Within transition-state theory on r2SCAN+rVV10 (no better than guessing on published processes), the initial uptake of MoO2Cl2 after the inhibitor (dimethylamino)trimethylsilane (100 Pa; a full layer wherever it stays) on bare Mo(110) versus amorphous TiO2 with 4.1 OH per nm² (precursor at 10 Pa) (remark: this method missed its lab check on sticking probabilities; first steps on ideal surfaces, not a film's selectivity; one patch of a glass that a learned potential made; the limits are for a further step that takes 1 s or no time; this approach missed its lab check on selectivity; uptake on Mo(110) may be too high; uptake on TiO2 may be too low) is found to have a lower bound on the orders of magnitude by which uptake is faster on Mo(110) than on TiO2 at 400 °C of 11.1, a lower bound on the orders of magnitude by which uptake is faster on Mo(110) than on TiO2 at 550 °C of 9.9, a log10(uptake rate on Mo(110) / uptake rate on TiO2) at 400 °C, upper limit of 13.8 and a log10(uptake rate on Mo(110) / uptake rate on TiO2) at 550 °C, upper limit of 14.5.